| Formula | Method | Binding energy E$_{b}$ [meV Å⁻²] | Interlayer distance [Å] | Interface dipole Δ [eV] |
|---|---|---|---|---|
| HfNCl/PtTeSe bilayer | r2SCAN+rVV10 | 12.9 | 3.45 | -0.105 |
| MgI$_{2}$/BiClTe bilayer | r2SCAN+rVV10 | 9.56 | 3.87 | -0.0750 |
| PbFI on HfSSe | r2SCAN+rVV10 | 11.5 | 3.60 | -0.142 |
| ZrS$_{2}$/Mo$_{x}$W$_{1-x}$Se$_{2}$ (x = 0.25) bilayer | r2SCAN+rVV10 | 15.7 | 3.41 | 0.118 |
| MoSe$_{2}$/In2Se3-oct bilayer | r2SCAN+rVV10 | 15.4 | 3.46 | -0.175 |
| Mo0.75W0.25Te2 on GaS | r2SCAN+rVV10 | 14.5 | 3.73 | 0.0407 |
| HfSe$_{2}$/ZrSeS bilayer | r2SCAN+rVV10 | 13.6 | 3.37 | -0.0246 |
| WSi2N4 on PtSe2 | r2SCAN+rVV10 | 16.8 | 3.45 | -0.163 |